| Formula | Symmetry | measured | Method | Result |
|---|---|---|---|---|
| tetragonal Cr4TcMn5H10 | P4/mmm | - | DFT-r2SCAN | ρ 6.76 g/cc; energy of cohesion 2.99 eV atom⁻¹; DOS at the Fermi level 0.312 per eV per atom |
| NaLi6Ni2N3 | P-3m1 | - | DFT-r2SCAN | ρ 2.68 g/cc; energy of cohesion 3.20 eV atom⁻¹ |
| orthorhombic FeO | Ama2 | FeO (Fm-3m): density 6 g/cm³ (300 K) | r2SCAN+U | ρ 5.04 g/cc; decomposition energy ΔEd (compound minus competing phases) 45 meV/atom |
| monoclinic H2Si6CO11 | Cm | - | r2SCAN+rVV10 | ρ 1.79 g/cc; energy of cohesion 6.16 eV atom⁻¹ |